Calculated properties

Task: estimate the DFT-PBEsol result for AlScInN3 in #10 (remark: doubtful).
Answer: conduction-band effective mass 0.20 mₑ